We ran r2SCAN+rVV10 on methoxo(methyl)bis(methylcyclopentadienyl)hafnium adsorbed on adsorbate-free amorphous Al2O3 (1.11 nm² cell) (remark: one patch of a glass that a learned potential made; the adsorbed molecule has a nearly broken bond) and found that its closest O···Al contact, O of the molecule to Al of the surface is 1.77 angstrom, its closest Hf···O contact, Hf of the molecule to O of the surface is 2.19 angstrom, its max. Δd/d_0 of the molecule's Hf-O bonds on adsorption is 20 % and its sum of the Bader net atomic charges over the adsorbed molecule is -0.10 e.